With DFT-PBEsol, we obtain for Ti3Pb (space group P63/mmc) (under +1.2% of biaxial strain in the (0001) plane) a density of states within about 0.4 eV of the Fermi energy of 1.285 states/eV per atom. Calculations on a sheet of ordered InSe0.5S0.5 (space group P63mc, no. 186) (3 layers) with rVV10 (remark: doubtful) yield a conduction band minimum below the vacuum level of 5.51 eV. With PET-OMAD-S (machine-learned potential), we obtain for Al2RuN3 (space group Pmmn, no. 59) an E_f of -0.67 eV per atom. With DFT-PBE, we obtain for AuCuSn2 (space group Imm2) an E_f of -0.06 eV per atom. With DFT-PBEsol, we obtain for Ta2WMoN4 (space group Cm) a shortest interatomic distance d_min of 1.938 angstrom. Calculations on V substituting for Hf in AlB2-type HfB2 (space group P6/mmm) (1 in 8) with DFT (r2SCAN) yield a density of states within about 0.4 eV of the Fermi energy of 0.162 states/eV per atom. Calculations on Al3P2As (space group P3m1, no. 156) with DFT-PBEsol yield a length of lattice vector a of 3.917 angstrom, a cell length c of 9.595 angstrom, a density of 2.836 g/cm3, a mean NN distance of 2.382 angstrom and a shortest interatomic distance d_min of 2.369 angstrom. Calculations on O substituting for N in CrN (space group I4/mmm) (1 in 16) with HSEsol yield a total spin moment ms of the cell of 0.213 Bohr magnetons and a largest local spin magnetic moment μ_spin of 2.430 Bohr magnetons. Calculations on the (11-20) AlGaNP surface (space group P3m1, no. 156) (5.3 Å film) with hybrid DFT (HSE06) yield an ionization potential (IP) of 5.93 eV. Calculations on the (10-10) TaN surface (space group P-62m, no. 189) (16.5 Å film) with DFT-PBE yield a work function Φ of 4.00 eV. Experimentally, TaN (phase not stated) has a work function of 4.3 eV (film, approximate, gate metal). With PBE+D3(BJ), we obtain for I on the Se site in GaInSeTe (space group R3m, no. 160) (under +1% of biaxial strain in the (0001) plane (on the ordered crystal's own axes), 1 in 7) a length of lattice vector a of 4.089 angstrom, a cell length c of 24.98 angstrom, an average nearest-neighbor distance at the 3-coordinate dopant site of 2.925 angstrom and a relative change in volume per atom of 1.134 %. With DFT-PBEsol, we obtain for Au2O3 (space group Fdd2, no. 43) a calculated VBM–CBM gap of 0.90 eV. Calculations on the (100) MoTiGe2Si2 surface (space group C2, no. 5) (8.4 Å film) with DFT-PBEsol yield a mean NN distance of 2.544 angstrom, a height difference between the highest and lowest nuclei in the film of 6.894 angstrom and a shortest interatomic distance d_min of 2.511 angstrom. Calculations on the (110) SnZnCu surface (space group Fmmm, no. 69) (4.5 Å film) with DFT-PBE yield a density of states within about 0.2 eV of the Fermi energy of 0.573 states/eV per atom. Calculations on neutral interstitial Cu in Ga2NP (space group P3m1, no. 156) (36-atom cell, from the pure elements) with PET-OMAD-S (machine-learned potential) yield an E_f of 1.15 eV. Calculations on the neutral Ti self-interstitial in ordered Zr0.75Ti0.25O2 (space group I-42m, no. 121) (24-atom cell, from the pure elements) with DFT-PBEsol yield an E_f of 0.87 eV. With PW91, we obtain for a neutral missing Ti atom (site 1 of 2) in Ti3WO8 (space group Cmmm, no. 65) (24-atom cell, from the pure elements) an E_f of 3.92 eV. Calculations on SnCSi10 (space group C222, no. 21) with LAK (remark: doubtful: it includes the strain energy of another functional's geometry) yield an enthalpy of mixing ΔH_mix from the I-4m2 end members CSi5 and SnSi5 of -8.723 meV/atom. Calculations on the (100) SnSb surface (space group I-4m2, no. 119) (9.1 Å film) with PET-OMat-S (machine-learned potential) yield a surface energy σ of 0.25 J m⁻². With WC, we obtain for the (111) surface of L12 Fe3Pt (space group Pm-3m) (8.5 Å film) a magnetization M of 2.11 μB per atom. With hybrid DFT (HSE06), we obtain for TiO2 (space group P3221, no. 154) a calculated VBM–CBM gap of 4.88 eV. As measured, TiO2 (anatase, I41/amd) has a band gap of 3.23 eV. Calculations on the (100) Ruddlesden–Popper TiLaKO4 surface (9.5 Å film) with hybrid DFT (HSE06) yield an ionization potential (IP) of 5.30 eV. Calculations on the (100) TiAl3-type InPd3 surface (8.2 Å film) with DFT-PBEsol yield a mean NN distance of 2.727 angstrom, a height difference between the highest and lowest nuclei in the film of 6.136 angstrom and a shortest interatomic distance d_min of 2.706 angstrom. Calculations on Zn3CdMgO5 (space group R3m, no. 160) with DFT-PBE yield a calculated largest energy gap near the Fermi level of 0.356 eV and a calculated HOMO-LUMO energy gap ΔEHL of 0.356 eV.